Compound  Symmetry  Case  Method  Shortest C-Si distance [Å]  Shortest C-Rh distance [Å]  Distance of C from the nearest ideal Si site (a vacated one) [Å]
RhSi  Pnma  point defect C_{i}, most favorable site, C coordination: 3 Si + 2 Rh, host Si off-lattice  DFT (r2SCAN)  1.76  2.21  1.06